Calculated properties

| crystal | space group | method | mean hole effective mass m_h* [m_0] |
|---|---|---|---|
| Sr3PbS4 | Pm-3m | r2SCAN+rVV10, averaged at 300 K | 0.19 |
| CdGe2I6 | R-3 | r2SCAN+rVV10, without spin-orbit coupling, averaged at 300 K, over all directions | 1.52 |
| SrSnSe2 | R-3m | r2SCAN+rVV10, without spin-orbit coupling, averaged at 300 K | 0.39 |
| stibnite-type BiSbSe3 | - | r2SCAN+rVV10, without spin-orbit coupling, averaged at 300 K, over all directions | 1.39 |